GW (G0W0@HSE06) run on tetragonal CaTiO3, +1.5% [110] uniaxial strain finished: calculated E_g (direct) = 4.337 eV; vs experiment: unstrained CaTiO3 (orthorhombic perovskite, Pnma): smallest direct gap 3.5 eV (Gamma-Gamma, approximate)
AM05 run on NaCl-type SnP finished: density of states N(E) averaged over approximately E_F ± 0.2 eV = 0.320 states/eV per atom, average v_F = 13.93 10⁵ m/s
TPSS run on Sr3IrO6 in Fm-3m, cubic, same cell size and shape as Ba3IrO6 finished: magnetization M = 0.30 μB/atom
r²SCAN+rVV10 run on ZrSnSe4 in P2/m finished: formation energy from the elements = -0.95 eV/atom
GGA-PBEsol run on Pd2Ni3In2 in C2/m finished: min. optical phonon freq. at Γ (imag. as negative) = 79.24 cm^-1
PBEsol+DMFT run on GdNiO2 in P4/mmm, tetragonal, P = 12 GPa (remark: 4f levels left out) finished: calculated electronic band gap = 0.00 eV
GGA-PBEsol run on Sc2GeO4 in R-3m, rhombohedral, P = 4.5 GPa finished: calculated E_g (direct) = 2.111 eV
GGA-PBEsol run on Ga7AlN8 in Cm, monoclinic, P = 4 GPa finished: reciprocal of the direction-averaged inverse hole effective mass = 0.543 m0
PET-OMat-S (machine-learned potential) run on Ga2B2As3Sb in P3m1, trigonal finished: elastic tensor component C44 = 25.29 GPa, VRH Poisson's ratio = 0.317, hardness (Vickers, empirical estimate) = 4.564 GPa, longitudinal wave velocity of the polycrystalline aggregate = 4.595 km/s, transverse sound velocity v_t of the polycrystalline aggregate = 2.377 km/s, Debye temperature Θ_D from the average sound velocity = 293.3 K
optB88-vdW run on Mg2Sc2Pd3Pt9 in Cm, Cm order with 33% unlike pairs (remark: doubtful: it includes the strain energy of another functional's geometry) finished: formation energy from the elements = -0.83 eV/atom
MACE-MPA-0 (machine-learned potential) run on Hg2Mn2STe3 in Pmmm, orthorhombic (remark: without LO-TO splitting) finished: ω_max(Γ) = 160 cm^-1
rMS-RPBEl run on Ge5Si10C in P3m1, trigonal, +2% (0001) biaxial strain finished: calculated electronic band gap = 0.00 eV